First-principles data

With optB88-vdW//r2SCAN+rVV10, we obtain for bis(hexafluoroacetylacetonato)copper adsorbed on methylated amorphous SiO2 (a model of SiOCH), with 2.8 Si-CH3 and 1.4 OH per nm² (2.90 nm² cell) (remark: not checked against measurements; one patch of a glass that a learned potential made; the slab may have a lower form) a molecular adsorption energy (negative if bound) of -1.50 eV.

Calculations on the reaction Ru(tmm)(CO)3 → Ru(tmm)(CO)2* + CO (Ru(tmm)(CO)3 = tricarbonyl(trimethylenemethane)ruthenium) at a full inhibitor layer of butanethiol (bound by BuSH + NH2* → C4H9S* + NH3; 3.4 per nm²) on Si(100)-(2×1), with one NH2 and one H on each dimer, and every NH2 on the same side of the row (1.18 nm² cell, gas at 10 Pa) with transition-state theory on rev-vdW-DF2//r2SCAN+rVV10 (remark: not checked against measurements; a higher saddle may lie on the way; with estimated vibrations) yield a log10 of the net rate per site in s⁻¹ at 150 °C, ignoring competing reactions of -24.6, a log10 of the net rate per site in s⁻¹ at 250 °C, ignoring competing reactions of -19.9 and a log10 of the net rate per site in s⁻¹ at 350 °C, ignoring competing reactions of -16.7.

With transition-state theory on optB88-vdW//r2SCAN+rVV10 (no better than guessing on published processes), we obtain for the initial uptake of methoxo(methyl)bis(methylcyclopentadienyl)hafnium with no inhibitor on clean Ru(0001) compared with amorphous HfO2 with an OH density of 6.7 nm⁻² (precursor gas at 10 Pa) (remark: r2SCAN+rVV10 missed its lab check on sticking probabilities; first steps on ideal surfaces, not a film's selectivity; one patch of a glass that a learned potential made; the limits are for a further step that takes 1 s or no time; this approach missed its lab check on selectivity; uptake on HfO2 may be too low; uptake on Ru(0001) may be too high) a lower estimate of log10 of the relative uptake rate, Ru(0001) vs. HfO2, at T = 150 °C of 0.0, a lower estimate of log10 of the relative uptake rate, Ru(0001) vs. HfO2, at T = 250 °C of 0.0, an upper limit of the log10 uptake-rate ratio Ru(0001)/HfO2 at 150 °C of 1.1 and an upper limit of the log10 uptake-rate ratio Ru(0001)/HfO2 at 250 °C of 2.1.

With r2SCAN+rVV10, we obtain for the reaction Ru(tmm)(CO)3 → Ru(tmm)(CO)2* + CO* (Ru(tmm)(CO)3 = tricarbonyl(trimethylenemethane)ruthenium) at a full inhibitor layer of (dimethylamino)trimethylsilane (bound by SiMe3(NMe2) → SiC3H9* + C2H6N*; 1.1 per nm²), less one molecule per cell, on Mo(110), with half a layer of O in threefold hollows (2×1) (1.82 nm² cell) (remark: not checked against measurements) a transition-state energy relative to the separated reactants of -0.84 eV, an inhibitor-induced shift in transition-state energy (inhibited minus uninhibited surface, each at its best site) of -0.38 eV and a reaction energy with the products still adsorbed, referenced to the separated reactants of -1.21 eV.

With transition-state theory on r2SCAN+rVV10, we obtain for HfCl4 adsorbed on a full inhibitor layer of (dimethylamino)trimethylsilane (bound by SiMe3(NMe2) + H* → SiC3H9* + C2H7N; 3.1 per nm²), less one molecule per cell, on surface-hydroxylated (-111)-oriented monoclinic HfO2 carrying 2.3 terminally bound and 2.3 bridged OH per nm² (1.31 nm² supercell) (remark: not checked against measurements; the reference layer relaxed to a lower form; with estimated vibrations) a kB T² d ln k_des/dT for molecular desorption at 250 °C of 2.47 eV, a log10 of the pre-exponential factor for molecular desorption in s⁻¹ at 250 °C of 19.0, a log10 of the molecular desorption rate constant in s⁻¹ at 150 °C of -10.4, a log10 of the molecular desorption rate constant in s⁻¹ at 250 °C of -4.8 and a log10 of the molecular desorption rate constant in s⁻¹ at 350 °C of -1.0.

Calculations on the reaction SiH3(NSi2H6) → SiH3* + NSi2H6* at a full inhibitor layer of aniline (bound by aniline → C6H6N* + ½ H2; 5.4 per nm²), less one molecule per cell, on bare copper(111) (1.48 nm² supercell) with r2SCAN+rVV10 (remark: not checked against measurements; the inhibitors move aside, over an unknown barrier) yield a transition-state energy relative to the separated reactants of 0.56 eV, an Ea from the adsorbed state of 0.89 eV and an inhibitor-induced shift in transition-state energy (inhibited minus uninhibited surface, each at its best site) of 1.07 eV.

Calculations on H2O adsorbed on a full inhibitor layer of butylphosphonic acid (bound by BuPO3H2 → PC4H10O3* + H*; 2.8 per nm²) on OH-terminated wz-CoO(0001), 5.7 bridge-bonded OH per nm², a model for cobalt's native oxide (1.40 nm² supercell) with r2SCAN+rVV10 (remark: this method missed its lab check on layers' densities and losses; includes a rearrangement of the surface) yield a molecular adsorption energy (negative if bound) of -0.48 eV.

Calculations on the reaction Ru(acac)2(CO)2 → RuC12H14O6* (in which its C bonds to the surface's O; Ru(acac)2(CO)2 = bis(acetylacetonato)dicarbonylruthenium) on hydroxylated monoclinic ZrO2(-111), with 4.5 bridging OH per nm² (1.33 nm² cell) with r2SCAN+rVV10 (remark: not checked against measurements) yield a reaction energy with the products still adsorbed, referenced to the separated reactants of -1.69 eV.

Calculations on the reaction [C3H2N2]H* + Hf(NMe2)4 → [C3H2N2]Hf(NMe2)3* + HNMe2 (Hf(NMe2)4 = tetrakis(dimethylamido)hafnium) at a full inhibitor layer of imidazole (bound by imidazole → C3H3N2* + ½ H2; 6.1 per nm²) on bare tungsten(110) (1.48 nm² supercell) with r2SCAN+rVV10 yield an atoms-in-molecules (AIM) charge of the reacting H atom at the transition state of 0.41 e and an atoms-in-molecules (AIM) charge of the reacting Hf atom at the transition state of 2.43 e.

With HSE06-D3(BJ)//r2SCAN+rVV10, we obtain for the reaction Ru(EtCp)* + H2 → RuH(EtCp)* + H* (with that H on an atom that held the fragment) on amorphous WO3 with 4.1 OH per nm² (a model of tungsten's native oxide), carrying the product of O-H* + Ru(EtCp)(dmpd) → O-Ru(EtCp)* + Hdmpd (1.46 nm² supercell) (remark: not checked against measurements; its electronic state is in doubt; one patch of a glass that a learned potential made; the precursor's own reaction is doubtful; the reference surface relaxed to a lower form) a transition-state energy relative to the separated reactants of 0.99 eV and a reaction energy with the products still adsorbed, referenced to the separated reactants of 0.25 eV.

With transition-state theory on optB88-vdW//r2SCAN+rVV10, we obtain for dicobalt hexacarbonyl tert-butylacetylene adsorbed on a full inhibitor layer of butanethiol (bound by BuSH → C4H9S* + ½ H2; 5.7 per nm²), less one molecule per cell, on bare ruthenium(0001) (A = 1.57 nm², P = 10 Pa) (remark: not checked against measurements; with estimated vibrations) a log10(equilibrium coverage) of the molecularly adsorbed species at 250 °C, as a fraction of sites and with reactions neglected of -6.2.

Calculations on the reaction Mo(CO)6 → Mo(CO)5* + CO at a full inhibitor layer of octylphosphonic acid (bound by OctPO3H2 + NH2* → PC8H18O3* + NH3; 4.3 per nm²), less one molecule per cell, on amorphous Si3N4, surface groups: 4.3 NH2/nm² + 4.3 NH/nm² (A = 1.16 nm², P = 10 Pa) with transition-state theory on optB88-vdW//r2SCAN+rVV10 (remark: not checked against measurements; a structure isn't fully relaxed; from a constrained structure, not a true saddle; its edge-sharing tetrahedra may be unusually reactive; one patch of a glass that a learned potential made; the final products' energy is unknown; the reference layer relaxed to a lower form; the slab has a lower form; with estimated vibrations) yield a log10 of the net rate per site in s⁻¹ at 150 °C, ignoring competing reactions of -65.2, a log10 of the net rate per site in s⁻¹ at 250 °C, ignoring competing reactions of -52.8 and a log10 of the net rate per site in s⁻¹ at 350 °C, ignoring competing reactions of -44.3.

Calculations on the reaction [C5HF6O2]* + MoO2Cl2 → Cl* + [C5HF6O2]MoO2Cl* at a full inhibitor layer of hexafluoroacetylacetone (enol) (bound by Hhfac → C5HO2F6* + ½ H2; 2.8 per nm²), less one molecule per cell, on bare TiN(100) surface (A = 1.78 nm², P = 10 Pa) with transition-state theory on r2SCAN+rVV10 (remark: not checked against measurements; from a constrained structure, not a true saddle; in the adsorbed product the ligand only bridges to the surface; its electronic state is in doubt; no saddle was found; other bonds change too; with estimated vibrations) yield a log10 of the net rate per site in s⁻¹ at 250 °C, ignoring competing reactions of 4.2, a log10 of the net rate per site in s⁻¹ at 400 °C, ignoring competing reactions of 4.2 and a log10 of the net rate per site in s⁻¹ at 550 °C, ignoring competing reactions of 4.1.

Calculations on the reaction [C5H14NSi]* + Hf(NMe2)4 → NMe2* + [C5H14NSi]Hf(NMe2)3* (Hf(NMe2)4 = tetrakis(dimethylamido)hafnium) at a full inhibitor layer of (dimethylamino)trimethylsilane (bound by SiMe3(NMe2) → SiC5H14N* + ½ H2; 1.9 per nm²) on bare cubic TaN(100), distorted (1.54 nm² cell, gas at 10 Pa) with transition-state theory on r2SCAN+rVV10 (remark: not checked against measurements; an upper limit; from a constrained structure, not a true saddle; its electronic state is in doubt; the final products' energy is unknown; the ideal slab's distortion is peculiar to this cell; the true top may be higher; with estimated vibrations) yield a log10 of the net rate per site in s⁻¹ at 150 °C, ignoring competing reactions of -29.1, a log10 of the net rate per site in s⁻¹ at 250 °C, ignoring competing reactions of -25.2 and a log10 of the net rate per site in s⁻¹ at 350 °C, ignoring competing reactions of -22.5.

With r2SCAN+rVV10, we obtain for the reaction MoCl5 → MoCl4* + Cl* at a full inhibitor layer of 3-hexyne (bound by hexyne → C6H10*; 0.6 per nm²) on model Ru native oxide: disordered RuO2 overlayer on Ru(0001), 3.8 OH per nm² (1.57 nm² supercell) (remark: not checked against measurements; from a constrained structure, not a true saddle; one patch of a glass that a learned potential made) a transition-state energy relative to the separated reactants of -1.99 eV and an inhibitor-induced shift in transition-state energy (inhibited minus uninhibited surface, each at its best site) of 0.26 eV.

Calculations on the reaction O-H* + Ru(cymene)(chd) → O-Ru(chd)(cymene·H)* (Ru(cymene)(chd) = (1,3-cyclohexadiene)(p-cymene)ruthenium) on amorphous MoO3 with an OH density of 4.1 nm⁻², as a model of native Mo oxide (1.46 nm² supercell) with r2SCAN+rVV10 (remark: this method missed its lab check on barriers; a lower path may exist; a spin crossing wasn't calculated; a structure isn't fully relaxed; its electronic state is in doubt; one patch of a glass that a learned potential made) yield an Ea from the adsorbed state of 1.80 eV and a transition-state energy relative to the separated reactants of -0.16 eV.